DFT results

When an O atom (neighbours Zn at 1.89 Å (which has 4 O), Zn at 1.91 Å (4 O), In at 2.11 Å (6 O)) in InGaZnO$_4$ with an amorphous structure (pristine, quenched model 4, 1 eV broadening, energies calibrated against the measured ZnO peak) is calculated with r²SCAN with half a core hole (remark: such values missed their lab check; a learned potential made the glass), the onset of the O K-edge absorption (where the cross-section reaches 0.25 Mb) is 531.36 eV, the centroid of the O K-edge absorption (over 528 to 548 eV) is 538.41 eV, the peak energy of the O K-edge absorption (1st of 4 peaks) is 535.7 eV, the peak energy of the O K-edge absorption (2nd of 4 peaks) is 540.4 eV, the peak energy of the O K-edge absorption (3rd of 4 peaks) is 543.8 eV and the peak energy of the O K-edge absorption (4th of 4 peaks) is 547.0 eV.